yttrium gallium nitride (YGaN2) [P-4m2, #115], -0.75% biaxial strain in the (110) plane by LAK -> mean atomic volume 15.0 A^3/atom
RuPtAgTi [F-43m] by AM05 -> mean atomic volume 15.0 A^3/atom
hafnium germanide (Hf2Ge) [I4/mcm, #140], -2.4% biaxial strain in the (001) plane by r2SCAN -> mean atomic volume 18.5 A^3/atom
GaAl2AsN4 [I-42m, #121] by PET-OMat-S (machine-learned potential) -> mean atomic volume 12.1 A^3/atom